formula, case, theory, remark, result
a free-standing (100) film of 8 cation layers cut from tetragonal (P42/nmc) Hf0.5Zr0.5O2, "indexed on a 3.6 × 3.6 × 5.2 Å cell, Hf and Zr in alternate planes, with 5 H2O taken up on each face per 37 Å² cell", r2SCAN on r2SCAN+rVV10 geometries, the same calculation in r2SCAN+rVV10 missed its lab check; the bare film is only metastable; it may have no barrier to the lower form; only metastable, ΔE per adsorbed H2O with respect to the clean film (negative when adsorption is favored) -1.124 eV
a free-standing (011) film of 4 cation layers cut from polar orthorhombic (Pca21) HfO2, "polar axis c, with 1 × (F⁻ added on the positive face and O replaced by F on the negative face) per 37 Å² cell", r2SCAN on r2SCAN+rVV10 geometries, not checked against measurements; the bare film is only metastable, "reaction energy ΔE_r of the bare film with HF, releasing H2O, per pair of charges placed on the faces (negative if exothermic) -4.387 eV"